Relaxed structures from a DFT study of Ni on Al's site in Al2O3 (R-3c)

They can include metastable forms and reference structures, such as a clean host or a free molecule. Learned potentials proposed many of the starting structures, and made any amorphous part.

A periodic cell (Al75NiO114, charge -2, net moment 1 μB), relaxed in HSE06:
190
Lattice="4.7596 10.9917 -4.3321 7.1393 -9.6178 -4.3321 -11.8989 -1.374 -4.3321" pbc="T T T"
O 0.802 -1.394 -11.759
Al 0 0.015 -11.042
Al -0.005 -2.734 -10.734
Al -2.381 1.374 -10.595
Al 2.38 1.371 -10.588
O -3.082 5.373 -9.753
O -5.239 7.023 -9.79
O -3.114 -5.394 -9.739
O -0.931 -4.122 -9.727
O -3.149 -2.871 -9.689
O 1.655 -2.872 -9.727
O 4.025 -1.261 -9.746
O -0.724 -1.244 -9.714
O -3.298 -0.004 -9.746
O 1.469 0.046 -9.685
O 6.207 -0.002 -9.749
O -0.735 1.276 -9.74
O 4.034 1.264 -9.749
O -3.111 2.857 -9.746
O 1.649 2.863 -9.747
O -0.915 4.119 -9.748
Al -4.755 -5.497 -8.902
Al 0 -5.478 -8.913
Al -2.367 -1.383 -8.91
Al 2.363 -1.38 -8.914
Al 7.15 -1.366 -8.899
Al -0.003 2.747 -8.901
Al 4.756 2.748 -8.905
Al -4.773 2.754 -8.903
Al -2.396 6.894 -8.914
Al -4.763 -8.246 -8.424
Al -2.372 -4.116 -8.42
Al 2.372 -4.116 -8.427
Al -4.75 0.001 -8.43
Al 0 -0.008 -8.416
Al 4.755 -0.007 -8.43
Al 9.599 -0.049 -8.42
Al -2.381 4.129 -8.426
Al 2.373 4.109 -8.436
Al -4.838 8.212 -8.412
O -3.837 -9.597 -7.566
O -1.648 -8.35 -7.581
O -6.414 -8.349 -7.582
O -4.032 -6.76 -7.583
O 0.727 -6.757 -7.577
O -6.211 -5.497 -7.583
O -1.459 -5.496 -7.574
O 3.304 -5.493 -7.577
O -4.029 -4.24 -7.571
O 0.729 -4.236 -7.566
O 5.49 -4.236 -7.584
O -6.389 -2.631 -7.599
O -1.65 -2.634 -7.562
O 3.111 -2.639 -7.576
O 7.855 -2.648 -7.569
O -3.833 -1.367 -7.573
O 0.925 -1.376 -7.563
O 5.679 -1.376 -7.582
O -6.403 -0.105 -7.583
O -1.651 -0.107 -7.569
O 3.113 -0.117 -7.573
O 7.868 -0.116 -7.584
O -4.029 1.486 -7.582
O 0.721 1.488 -7.569
O 5.49 1.478 -7.584
O 10.244 1.502 -7.574
O 3.297 2.729 -7.597
O -6.216 2.751 -7.584
O -1.461 2.752 -7.583
O 8.055 2.754 -7.576
O -4.02 4.007 -7.574
O 0.724 4.005 -7.583
O 5.484 4.001 -7.587
O -1.645 5.608 -7.582
O 3.091 5.58 -7.63
O -3.818 6.873 -7.571
O 0.916 6.865 -7.581
O -1.638 8.136 -7.574
O -4.03 9.737 -7.582
O -6.381 5.546 -7.506
O 10.337 -1.348 -7.434
Al -7.139 -6.869 -6.737
Al -2.382 -6.869 -6.743
Al 2.378 -6.866 -6.738
Al 4.761 -2.751 -6.743
Al 9.515 -2.751 -6.715
Al -4.751 -2.747 -6.739
Al 0.002 -2.749 -6.721
Al -7.138 1.388 -6.747
Al -2.38 1.378 -6.741
Al 2.377 1.367 -6.739
Al 7.151 1.363 -6.749
Al -4.764 5.5 -6.729
Al -0.005 5.493 -6.736
Al 4.725 5.471 -6.726
Al -2.389 9.615 -6.748
Al 2.364 -9.614 -6.256
Al -4.761 -5.493 -6.257
Al 0 -5.496 -6.257
Al 4.76 -5.5 -6.258
Al -7.114 -1.351 -6.258
Al -2.376 -1.372 -6.255
Al 2.382 -1.377 -6.257
Al 7.146 -1.374 -6.258
Al -9.519 2.747 -6.261
Al 0.002 2.747 -6.256
Al 4.767 2.721 -6.258
Al -4.763 2.755 -6.261
Al -2.382 6.871 -6.263
Al 2.367 6.862 -6.248
Al 7.139 6.874 -6.246
O 3.914 6.528 -5.455
O 3.973 -9.699 -5.419
O 1.64 -8.125 -5.419
O 6.41 -8.11 -5.419
O -0.923 -6.877 -5.425
O 3.835 -6.87 -5.415
O -3.115 -5.61 -5.426
O 1.653 -5.605 -5.412
O 6.41 -5.601 -5.416
O -5.484 -4.006 -5.414
O -0.725 -4.012 -5.41
O 4.037 -4.017 -5.426
O -3.297 -2.751 -5.411
O 6.217 -2.753 -5.417
O -7.978 -2.693 -5.42
O 1.459 -2.748 -5.409
O -10.242 -1.471 -5.412
O -5.466 -1.474 -5.42
O -0.728 -1.487 -5.406
O 4.039 -1.486 -5.424
O -7.86 0.128 -5.417
O -3.111 0.118 -5.421
O 1.649 0.109 -5.412
O 6.411 0.112 -5.418
O -10.438 1.375 -5.411
O -5.679 1.376 -5.417
O -0.921 1.381 -5.421
O 3.837 1.353 -5.42
O -7.865 2.642 -5.413
O -3.108 2.637 -5.416
O 1.652 2.63 -5.414
O 6.421 2.626 -5.418
O 4.035 4.141 -5.414
O -5.47 4.215 -5.38
O -0.74 4.226 -5.417
O -3.294 5.494 -5.411
O 1.425 5.473 -5.42
O 6.22 5.49 -5.418
O -0.733 6.76 -5.411
O 1.642 8.348 -5.414
Ni 4.787 8.216 -4.853
Al 4.753 -8.266 -4.578
Al -2.374 -4.132 -4.565
Al 2.387 -4.115 -4.564
Al -9.513 -0.01 -4.566
Al -4.754 0.007 -4.57
Al -0.006 0 -4.561
Al 4.764 -0.006 -4.573
Al -2.384 4.125 -4.571
Al 2.4 4.123 -4.58
Al 2.377 -6.867 -4.09
Al -4.754 -2.747 -4.09
Al 0.003 -2.748 -4.052
Al 4.774 -2.748 -4.104
Al -7.14 1.382 -4.097
Al -2.382 1.382 -4.1
Al 2.381 1.369 -4.091
Al 0.002 5.491 -4.093
Al 4.751 5.565 -4.092
O 3.113 -5.386 -3.25
O 3.14 -2.861 -3.296
O -4.033 -1.256 -3.252
O -6.219 0.004 -3.252
O -1.466 0.021 -3.289
O 3.316 0.004 -3.256
O -4.039 1.274 -3.261
O 0.926 -4.13 -3.241
O -1.66 -2.865 -3.245
O 0.741 -1.255 -3.243
O 0.731 1.266 -3.249
O 3.105 2.848 -3.241
O -1.653 2.863 -3.249
O 0.917 4.113 -3.249
O 3.095 5.366 -3.234
Al 2.428 -1.382 -2.393
Al -2.38 -1.345 -2.394
Al 0.001 2.745 -2.403
Al 0.006 -0.005 -1.912
O -1.032 -1.233 -1.135

A periodic cell (Al75NiO114, charge -1, net moment 2 μB), relaxed in HSE06:
190
Lattice="4.7596 10.9917 -4.3321 7.1393 -9.6178 -4.3321 -11.8989 -1.374 -4.3321" pbc="T T T"
Al -0.003 -0.001 -11.073
Al -0.006 -2.745 -10.587
Al -2.379 1.368 -10.587
Al 2.381 1.373 -10.591
O -3.111 -5.389 -9.751
O -0.918 -4.14 -9.772
O -3.104 -2.865 -9.763
O -0.726 -1.256 -9.763
O -3.308 -0.001 -9.763
O 1.464 0 -9.751
O -0.715 1.275 -9.772
O 1.649 -2.858 -9.748
O 4.031 -1.26 -9.748
O 6.217 0.002 -9.748
O 4.032 1.263 -9.748
O -3.108 2.857 -9.748
O 1.653 2.855 -9.747
O -0.924 4.121 -9.747
O -3.115 5.377 -9.743
Al -4.758 -5.496 -8.901
Al 0 -5.494 -8.905
Al -2.379 -1.374 -8.858
Al 2.38 -1.373 -8.901
Al 7.14 -1.374 -8.905
Al -4.76 2.747 -8.901
Al -0.001 2.747 -8.905
Al 4.759 2.749 -8.905
Al -2.388 6.864 -8.904
Al -4.759 -8.246 -8.424
Al -2.378 -4.126 -8.433
Al 2.375 -4.118 -8.418
Al -4.763 0.001 -8.433
Al 0.003 0.003 -8.433
Al 4.762 0.001 -8.424
Al 9.519 0 -8.431
Al -2.38 4.116 -8.418
Al 2.377 4.121 -8.425
Al -4.76 8.246 -8.422
O -1.609 -2.678 -7.653
O -3.894 -1.389 -7.653
O -1.636 -0.055 -7.653
O -3.833 -9.62 -7.586
O -6.412 -8.356 -7.585
O -1.651 -8.356 -7.581
O -4.032 -6.764 -7.581
O 0.727 -6.756 -7.58
O -6.219 -5.503 -7.584
O -1.459 -5.505 -7.587
O 3.301 -5.487 -7.572
O -4.033 -4.245 -7.586
O 0.729 -4.234 -7.579
O 5.491 -4.232 -7.579
O -6.41 -2.636 -7.579
O 3.115 -2.634 -7.584
O 7.868 -2.638 -7.585
O 0.933 -1.371 -7.586
O 5.683 -1.375 -7.585
O 10.443 -1.374 -7.59
O -6.417 -0.106 -7.587
O 3.115 -0.11 -7.581
O 7.867 -0.113 -7.59
O -4.039 1.493 -7.586
O 0.738 1.489 -7.587
O 5.489 1.49 -7.586
O 10.248 1.487 -7.59
O -1.457 2.748 -7.579
O 3.303 2.748 -7.582
O 8.061 2.749 -7.585
O -6.221 2.752 -7.581
O -4.035 4.015 -7.584
O 0.728 4.007 -7.58
O 5.487 4.013 -7.58
O -6.41 5.609 -7.585
O -1.658 5.602 -7.572
O 3.108 5.603 -7.58
O -3.839 6.871 -7.579
O 0.915 6.854 -7.554
O -6.409 8.133 -7.585
O -1.652 8.129 -7.578
O -4.028 9.73 -7.58
Al -7.139 -6.873 -6.735
Al -2.382 -6.87 -6.738
Al 2.376 -6.863 -6.732
Al -4.731 -2.736 -6.734
Al -0.024 -2.73 -6.734
Al 4.762 -2.746 -6.735
Al 9.52 -2.745 -6.741
Al -2.383 1.344 -6.734
Al -7.138 1.376 -6.737
Al 2.382 1.372 -6.738
Al 7.142 1.372 -6.741
Al -4.762 5.497 -6.735
Al -0.004 5.489 -6.732
Al 4.758 5.499 -6.74
Al -2.376 9.618 -6.74
Al 2.383 -9.612 -6.262
Al -4.764 -5.489 -6.254
Al -0.002 -5.488 -6.26
Al 4.762 -5.497 -6.257
Al -7.131 -1.376 -6.26
Al 2.376 -1.381 -6.253
Al 7.145 -1.37 -6.255
Al -9.52 2.748 -6.259
Al -4.751 2.748 -6.253
Al -0.006 2.742 -6.26
Al 4.76 2.749 -6.259
Al -2.38 6.872 -6.257
Al 2.374 6.869 -6.262
Al 7.138 6.869 -6.257
Ni -2.379 -1.374 -6.237
O 4.032 -9.729 -5.416
O 1.648 -8.131 -5.408
O 6.413 -8.133 -5.416
O -0.921 -6.87 -5.416
O 3.839 -6.866 -5.409
O -3.111 -5.624 -5.412
O 1.651 -5.611 -5.411
O 6.413 -5.609 -5.415
O -5.526 -4.03 -5.416
O -0.73 -4.016 -5.415
O 4.041 -4.012 -5.411
O -3.379 -2.844 -5.377
O 1.494 -2.771 -5.416
O -8.065 -2.746 -5.412
O 6.22 -2.747 -5.416
O -10.245 -1.483 -5.408
O -5.492 -1.481 -5.415
O -0.607 -1.505 -5.377
O 4.033 -1.487 -5.414
O -7.869 0.111 -5.416
O 1.667 0.118 -5.412
O 6.393 0.117 -5.44
O -3.153 0.226 -5.377
O -10.44 1.373 -5.416
O -5.694 1.384 -5.412
O -0.916 1.375 -5.415
O 3.84 1.378 -5.415
O -7.873 2.637 -5.415
O 1.651 2.637 -5.416
O 6.408 2.641 -5.419
O -3.107 2.679 -5.416
O -5.488 4.236 -5.415
O -0.725 4.235 -5.412
O 4.03 4.233 -5.416
O -3.305 5.506 -5.411
O 1.459 5.493 -5.408
O 6.215 5.494 -5.415
O -0.732 6.757 -5.409
O 4.03 6.757 -5.416
O 1.65 8.356 -5.417
O 6.414 8.353 -5.409
O 3.837 9.616 -5.417
Al 4.76 -8.244 -4.573
Al -2.383 -4.124 -4.577
Al 2.389 -4.126 -4.572
Al -9.517 0.001 -4.573
Al -4.759 0.004 -4.577
Al 0.004 -0.002 -4.577
Al 4.762 -0.001 -4.573
Al -2.38 4.132 -4.572
Al 2.38 4.12 -4.573
Al 4.76 8.244 -4.573
Al 2.379 -6.872 -4.09
Al -4.756 -2.765 -4.096
Al 0.013 -2.737 -4.096
Al 4.765 -2.746 -4.086
Al -7.139 1.377 -4.093
Al -2.396 1.38 -4.096
Al 2.383 1.372 -4.093
Al 0.003 5.496 -4.09
Al 4.758 5.497 -4.092
O 3.105 5.382 -3.254
O 3.109 -5.387 -3.247
O 0.926 -4.122 -3.246
O -1.651 -2.865 -3.249
O 3.117 -2.863 -3.24
O -4.035 -1.26 -3.249
O 0.747 -1.261 -3.222
O -6.22 0.003 -3.248
O -1.453 0.002 -3.249
O 3.305 0 -3.248
O -4.041 1.277 -3.222
O 0.734 1.264 -3.248
O -1.653 2.862 -3.246
O 3.108 2.86 -3.249
O 0.921 4.119 -3.248
Al -2.379 -1.374 -2.422
Al 2.388 -1.374 -2.4
Al -0.001 2.744 -2.408
Al 0.004 -0.005 -1.93

A periodic cell (Al75NiO114, net moment 1 μB), relaxed in HSE06:
190
Lattice="4.7596 10.9917 -4.3321 7.1393 -9.6178 -4.3321 -11.8989 -1.374 -4.3321" pbc="T T T"
Al 0.002 0.002 -11.083
Al 0.005 -2.747 -10.595
Al -2.374 1.379 -10.596
Al 2.385 1.375 -10.593
O -0.718 -1.261 -9.763
O -3.307 0.005 -9.758
O 1.465 -0.001 -9.753
O -0.713 1.273 -9.774
O -3.11 -5.38 -9.746
O -0.925 -4.112 -9.736
O -3.103 -2.85 -9.739
O 1.653 -2.86 -9.748
O 4.033 -1.263 -9.746
O 6.218 -0.001 -9.746
O 4.034 1.262 -9.747
O -3.108 2.859 -9.749
O 1.655 2.856 -9.749
O -0.925 4.12 -9.749
O -3.115 5.379 -9.746
Al -4.764 -5.498 -8.903
Al -0.001 -5.493 -8.901
Al 2.384 -1.376 -8.905
Al 7.139 -1.375 -8.902
Al -2.362 -1.347 -8.921
Al 4.761 2.749 -8.906
Al -4.759 2.753 -8.905
Al 0.002 2.75 -8.91
Al -2.389 6.864 -8.902
Al -4.759 -8.244 -8.425
Al -2.395 -4.126 -8.426
Al 2.379 -4.121 -8.422
Al -4.763 0.017 -8.427
Al 0.022 0.012 -8.442
Al 4.762 0.001 -8.423
Al 9.518 0 -8.429
Al -2.379 4.121 -8.423
Al 2.38 4.119 -8.423
Al -4.759 8.244 -8.427
O -1.634 -0.048 -7.671
O -3.832 -9.619 -7.59
O -6.413 -8.354 -7.587
O -1.649 -8.355 -7.582
O -4.032 -6.76 -7.582
O 0.728 -6.755 -7.581
O -6.219 -5.499 -7.585
O -1.461 -5.49 -7.579
O 3.302 -5.496 -7.582
O -4.035 -4.237 -7.581
O 0.726 -4.227 -7.578
O 5.488 -4.234 -7.579
O -6.404 -2.636 -7.576
O -1.643 -2.62 -7.578
O 3.11 -2.636 -7.579
O 7.869 -2.634 -7.575
O -3.828 -1.377 -7.571
O 0.926 -1.37 -7.585
O 5.684 -1.371 -7.576
O 10.442 -1.374 -7.583
O -6.407 -0.111 -7.58
O 3.112 -0.111 -7.58
O 7.869 -0.112 -7.58
O -4.031 1.488 -7.584
O 0.739 1.491 -7.587
O 5.491 1.485 -7.58
O 10.247 1.486 -7.588
O -6.217 2.748 -7.58
O 3.306 2.748 -7.581
O -1.453 2.753 -7.584
O 8.062 2.75 -7.586
O -4.032 4.009 -7.58
O 0.73 4.008 -7.579
O 5.489 4.01 -7.582
O -6.412 5.607 -7.579
O -1.656 5.603 -7.574
O 3.108 5.605 -7.58
O -3.84 6.869 -7.581
O 0.917 6.854 -7.557
O -6.409 8.132 -7.588
O -1.652 8.127 -7.577
O -4.029 9.729 -7.583
Al -2.37 1.366 -6.754
Al -7.142 -6.87 -6.74
Al -2.381 -6.87 -6.737
Al 2.38 -6.871 -6.742
Al -4.754 -2.763 -6.705
Al 0.008 -2.737 -6.726
Al 4.762 -2.747 -6.736
Al 9.521 -2.744 -6.739
Al -7.139 1.374 -6.737
Al 2.383 1.376 -6.739
Al 7.143 1.377 -6.743
Al -4.759 5.494 -6.738
Al -0.004 5.488 -6.731
Al 4.757 5.494 -6.738
Al -2.378 9.615 -6.739
Al 2.38 -9.619 -6.26
Al -4.763 -5.5 -6.253
Al -0.001 -5.491 -6.255
Al 4.759 -5.495 -6.258
Al -7.138 -1.378 -6.255
Ni -2.379 -1.375 -6.317
Al 2.384 -1.369 -6.258
Al 7.143 -1.372 -6.253
Al -9.519 2.749 -6.256
Al -4.758 2.745 -6.256
Al 0.003 2.747 -6.262
Al 4.76 2.748 -6.258
Al -2.379 6.868 -6.255
Al 2.373 6.866 -6.255
Al 7.137 6.869 -6.258
O 4.031 -9.73 -5.419
O 1.652 -8.131 -5.418
O 6.411 -8.132 -5.419
O -0.92 -6.869 -5.416
O 3.836 -6.869 -5.419
O -3.111 -5.622 -5.412
O 1.651 -5.605 -5.416
O 6.41 -5.608 -5.417
O -5.517 -4.032 -5.412
O -0.732 -4.006 -5.413
O 4.03 -4.008 -5.416
O -3.365 -2.829 -5.385
O -8.066 -2.749 -5.414
O 1.454 -2.741 -5.413
O 6.218 -2.747 -5.414
O -10.249 -1.486 -5.42
O -5.494 -1.491 -5.413
O -0.718 -1.478 -5.424
O 4.034 -1.484 -5.413
O -7.868 0.112 -5.417
O -3.111 0.123 -5.429
O 1.653 0.114 -5.416
O 6.421 0.113 -5.402
O -10.441 1.375 -5.417
O -5.681 1.371 -5.414
O -0.92 1.373 -5.423
O 3.841 1.373 -5.414
O -7.868 2.638 -5.413
O -3.107 2.632 -5.416
O 1.653 2.635 -5.415
O 6.411 2.639 -5.416
O -5.49 4.234 -5.413
O -0.728 4.231 -5.413
O 4.031 4.233 -5.413
O -3.303 5.494 -5.413
O 1.458 5.492 -5.405
O 6.215 5.496 -5.415
O -0.731 6.755 -5.406
O 4.029 6.757 -5.415
O 1.65 8.356 -5.413
O 6.408 8.355 -5.418
O 3.836 9.617 -5.42
Al 4.758 -8.243 -4.578
Al -2.389 -4.131 -4.572
Al 2.38 -4.12 -4.572
Al -9.518 0 -4.576
Al -4.762 -0.015 -4.575
Al -0.002 0.009 -4.575
Al 4.763 0 -4.568
Al -2.379 4.12 -4.573
Al 2.38 4.12 -4.57
Al 4.758 8.244 -4.576
Al 2.38 -6.868 -4.094
Al -4.757 -2.767 -4.082
Al -0.01 -2.756 -4.082
Al 4.762 -2.746 -4.088
Al -7.137 1.374 -4.091
Al -2.375 1.376 -4.094
Al 2.382 1.374 -4.092
Al 0.001 5.496 -4.087
Al 4.759 5.495 -4.09
O 3.107 -5.383 -3.25
O -4.033 -1.265 -3.251
O 0.725 -1.264 -3.254
O -1.457 0 -3.254
O -4.029 1.259 -3.255
O 0.729 1.262 -3.251
O -1.65 2.86 -3.251
O 0.921 -4.123 -3.248
O -1.657 -2.863 -3.249
O 3.108 -2.86 -3.25
O -6.217 -0.001 -3.249
O 3.304 -0.001 -3.249
O 3.109 2.86 -3.248
O 0.924 4.122 -3.246
O 3.11 5.385 -3.243
Al -2.382 -1.375 -2.414
Al 2.378 -1.374 -2.409
Al 0.001 2.748 -2.407
Al -0.002 -0.001 -1.928

A periodic cell (Al75NiO114, charge +1), relaxed in HSE06:
190
Lattice="4.7596 10.9917 -4.3321 7.1393 -9.6178 -4.3321 -11.8989 -1.374 -4.3321" pbc="T T T"
Al 0.002 -0.002 -11.083
Al 0.007 -2.753 -10.596
Al -2.379 1.383 -10.596
Al 2.381 1.375 -10.591
O -3.114 -5.384 -9.749
O -0.931 -4.107 -9.726
O -3.113 -2.862 -9.747
O 1.652 -2.861 -9.747
O -0.724 -1.265 -9.747
O 4.034 -1.264 -9.746
O -3.302 0.005 -9.747
O 1.46 -0.005 -9.749
O 6.218 -0.001 -9.748
O -0.738 1.247 -9.726
O 4.031 1.261 -9.747
O -3.108 2.862 -9.747
O 1.649 2.858 -9.746
O -0.922 4.118 -9.746
O -3.105 5.386 -9.748
Al -2.38 -1.374 -8.977
Al -4.771 -5.501 -8.907
Al -0.001 -5.496 -8.902
Al 2.389 -1.381 -8.907
Al 7.139 -1.375 -8.909
Al 0 2.747 -8.902
Al 4.76 2.748 -8.906
Al -4.759 2.76 -8.907
Al -2.382 6.869 -8.903
Al -4.759 -8.244 -8.423
Al -2.404 -4.151 -8.438
Al 2.38 -4.124 -8.425
Al -4.773 0.035 -8.438
Al 0.037 -0.006 -8.438
Al 4.759 0.001 -8.423
Al 9.519 0 -8.429
Al -2.379 4.123 -8.425
Al 2.38 4.12 -8.422
Al -4.758 8.242 -8.425
O -3.84 -9.618 -7.578
O -6.409 -8.357 -7.578
O -1.652 -8.356 -7.581
O -4.031 -6.756 -7.581
O 0.728 -6.757 -7.581
O -6.216 -5.493 -7.578
O -1.461 -5.49 -7.578
O 3.302 -5.499 -7.585
O -4.033 -4.232 -7.582
O 0.726 -4.23 -7.579
O 5.487 -4.233 -7.582
O -6.406 -2.636 -7.579
O -1.649 -2.61 -7.577
O 3.105 -2.637 -7.578
O 7.866 -2.635 -7.584
O -3.816 -1.389 -7.577
O 0.921 -1.377 -7.582
O 5.682 -1.372 -7.578
O 10.44 -1.373 -7.579
O -6.404 -0.112 -7.578
O -1.675 -0.123 -7.577
O 3.107 -0.112 -7.581
O 7.869 -0.112 -7.579
O -4.028 1.486 -7.582
O 0.725 1.48 -7.578
O 5.489 1.484 -7.578
O 10.247 1.484 -7.579
O -6.216 2.747 -7.581
O -1.46 2.744 -7.579
O 3.303 2.747 -7.581
O 8.063 2.749 -7.584
O -4.029 4.008 -7.578
O 0.728 4.009 -7.581
O 5.489 4.008 -7.582
O -6.413 5.607 -7.578
O -1.649 5.61 -7.585
O 3.11 5.61 -7.583
O -3.837 6.868 -7.582
O 0.927 6.88 -7.596
O -6.411 8.13 -7.584
O -1.657 8.133 -7.579
O -4.034 9.73 -7.582
Al 9.516 -2.749 -6.751
Al 7.14 1.377 -6.751
Al -7.14 -6.868 -6.74
Al -2.379 -6.872 -6.737
Al 2.381 -6.872 -6.742
Al -4.776 -2.769 -6.724
Al 0.026 -2.751 -6.724
Al 4.758 -2.749 -6.74
Al -7.142 1.374 -6.737
Al -2.39 1.398 -6.724
Al 2.381 1.376 -6.737
Al -4.758 5.495 -6.74
Al 0.001 5.498 -6.742
Al 4.761 5.49 -6.736
Al -2.385 9.619 -6.736
Ni -2.38 -1.374 -6.366
Al 2.378 -9.62 -6.255
Al -4.756 -5.507 -6.256
Al 0.002 -5.5 -6.256
Al 4.757 -5.494 -6.256
Al -7.144 -1.374 -6.256
Al 2.387 -1.365 -6.256
Al 7.131 -1.378 -6.264
Al -9.519 2.746 -6.259
Al -4.771 2.75 -6.256
Al 4.758 2.748 -6.259
Al 0.002 2.752 -6.256
Al -2.381 6.867 -6.256
Al 2.382 6.87 -6.255
Al 7.142 6.87 -6.256
O -3.279 -2.738 -5.456
O -0.749 -1.47 -5.456
O -3.112 0.086 -5.456
O 4.031 -9.73 -5.42
O 1.652 -8.132 -5.42
O 6.409 -8.132 -5.416
O -0.923 -6.869 -5.415
O 3.836 -6.872 -5.42
O -3.105 -5.604 -5.415
O 1.652 -5.605 -5.416
O 6.408 -5.609 -5.414
O -5.468 -4.006 -5.409
O -0.723 -4.002 -5.417
O 4.027 -4.008 -5.416
O -8.06 -2.75 -5.416
O 1.444 -2.732 -5.408
O 6.215 -2.749 -5.415
O -10.249 -1.487 -5.42
O -5.484 -1.495 -5.417
O 4.033 -1.484 -5.413
O -7.867 0.112 -5.415
O 1.646 0.113 -5.415
O 6.428 0.112 -5.394
O -10.443 1.374 -5.415
O -5.68 1.369 -5.415
O -0.932 1.375 -5.417
O 3.839 1.373 -5.414
O -7.868 2.638 -5.414
O -3.116 2.617 -5.409
O 1.651 2.635 -5.415
O 6.413 2.64 -5.417
O -5.492 4.235 -5.413
O -0.732 4.233 -5.416
O 4.031 4.235 -5.415
O -3.303 5.492 -5.416
O 1.456 5.497 -5.42
O 6.217 5.499 -5.414
O -0.727 6.758 -5.42
O 4.031 6.759 -5.416
O 1.651 8.356 -5.42
O 6.409 8.357 -5.42
O 3.836 9.618 -5.42
Al 4.759 -8.243 -4.576
Al -2.364 -4.128 -4.57
Al 2.381 -4.123 -4.571
Al -9.519 -0.001 -4.574
Al -4.773 -0.011 -4.57
Al -0.003 0.017 -4.57
Al 4.76 0.001 -4.57
Al -2.38 4.124 -4.571
Al 2.379 4.122 -4.574
Al 4.76 8.244 -4.576
Al 2.38 -6.868 -4.093
Al 0.001 -2.767 -4.069
Al -4.777 -2.74 -4.069
Al 4.757 -2.748 -4.093
Al -7.142 1.374 -4.09
Al -2.364 1.384 -4.069
Al 2.381 1.376 -4.09
Al -0.002 5.495 -4.093
Al 4.759 5.496 -4.09
O -1.651 -2.857 -3.258
O 3.105 -2.859 -3.252
O -4.029 -1.264 -3.258
O 0.717 -1.263 -3.264
O -6.216 -0.003 -3.25
O -1.46 -0.001 -3.258
O -4.025 1.252 -3.264
O 0.726 1.263 -3.25
O 3.109 -5.383 -3.25
O 0.924 -4.128 -3.247
O 3.304 0 -3.249
O -1.647 2.864 -3.247
O 3.108 2.861 -3.249
O 0.924 4.124 -3.25
O 3.11 5.386 -3.246
Al -2.38 -1.374 -2.41
Al 2.377 -1.374 -2.41
Al 0.004 2.752 -2.403
Al -0.001 0.002 -1.923
